Computed values

carbon (C) (#227), N on a lattice site next to S on a lattice site, charge 0, spin 1/2, about Cs symmetry, nucleus: C with 3 C at 1.50 to 1.54 Å and 1 S at 1.68 Å, 1.68 Å from the atom with the most spin, mean of 2 alike | r2SCAN on HSE06 geometries (remark: this charge is never the stable one; in a test radical the isotropic part was over 25% off the all-electron value) | isotropic ¹³C hyperfine coupling constant: 56.4 MHz | anisotropic ¹³C HFC A_aniso (A∥ = A_iso + 2A_aniso): 2.90 MHz
4H-silicon carbide, F at the C position next to vanadium at the Si position, 4H polytype, charge +2, spin 1, on the hexagonal site of C and the quasi-cubic site of Si, about C1 symmetry, nucleus: C with 3 Si at 1.85 to 1.86 Å and 1 V at 2.00 Å, 2.0 Å from the atom with the most spin | HSE | isotropic ¹³C hyperfine coupling constant: -14.1 MHz | anisotropic ¹³C HFC A_aniso (A∥ = A_iso + 2A_aniso): 0.34 MHz | Voronoi spin population of the atom: -0.014 electrons | atomic s spin population ρs (PAW sphere): -0.005 electrons | net p-electron spin within the atom's projector augmented-wave sphere: -0.024 electrons